Calculated properties

compound, symmetry, functional, average volume per atom [A^3/atom]
Mg5OSe4, I-4m2, r2SCAN, 22